transition-state theory on ωB97M-V//r2SCAN+rVV10 predicts that Mo(C6H6)2 adsorbed on amorphous SiO2 surface with an OH density of 4.1 nm⁻² (1.45 nm² cell, gas at 10 Pa) (remark: not checked against measurements; a structure isn't fully relaxed; one patch of a glass that a learned potential made; the slab has a lower form) has a log10(equilibrium coverage) of the molecularly adsorbed species at 250 °C, as a fraction of sites and with reactions neglected of -2.9.